Calculated properties

[r2SCAN+U and HSE06] CaV₂O₁₀P₂ [Fdd2]: largest shear thickness coupling k2 = 3.0 %, largest clamped film e31f = 0.59 C/m², largest harvesting figure = 3.4 GPa
[DFT-r2SCAN] ordered Sn₀.₂₅Ge₀.₇₅ [P4̄m2], at 600 kelvin: cubic forces at classical thermal displacements percent of harmonic = 22, four phonon percent of heat carrying phonons scattering = 18, tunnelling percent of conductivity = 0.00
[HSE06 + spin-orbit coupling] rhombohedral barium bismuthate, p-type transport: Seebeck coefficient at 900 K (doping 1e+18 per cm³) = -57 μV/K, Seebeck coefficient at 900 K (doping 1e+19 per cm³) = 374 μV/K, Seebeck coefficient at 900 K (doping 1e+20 per cm³) = 331 μV/K, Seebeck coefficient at 900 K (doping 1e+21 per cm³) = 131 μV/K
[DFT-r2SCAN] NdB₂C₂ [P4/mbm]: nearest neighbours (B–C) = 1.53 Å, nearest neighbours (Nd–C) = 2.78 Å
[r2SCAN+rVV10] HgZnSeS [R3m], at 300 K: frequency below which heat is carried in 100 nm grains (50%) = 68 cm-1, frequency below which heat is carried in 100 nm grains (90%) = 114 cm-1
[DFT-r2SCAN] Zn₄OS₃ [P4̄3m], at 300 kelvin: lattice thermal conductivity = 21 W/(m K), isotopically pure lattice thermal conductivity = 22 W/(m K), lattice thermal conductivity in 100 nm grains = 7.3 W/(m K), lattice thermal diffusivity = 10 mm²/s, isochoric heat capacity = 2.11 MJ/(m³ K), heat capacity weighted anharmonic linewidth percent of frequency = 2.3
[r2SCAN + spin-orbit coupling] AgInGeSe4 [I-4], electrons: highest power factor over relaxation time (300 K) = 2.1 ×10¹⁰ W/(m K² s), highest power factor over relaxation time (600 K) = 9.2 ×10¹⁰ W/(m K² s), highest power factor over relaxation time (900 K) = 18 ×10¹⁰ W/(m K² s)
[HSE06 + spin-orbit coupling] W₂Ta₂O₁₁ [R3̄m], free carriers (electrons): Seebeck coefficient at 600 K (doping 1e+18 per cm³) = -563 μV/K, Seebeck coefficient at 600 K (doping 1e+19 per cm³) = -366 μV/K, Seebeck coefficient at 600 K (doping 1e+20 per cm³) = -185 μV/K, Seebeck coefficient at 600 K (doping 1e+21 per cm³) = -86 μV/K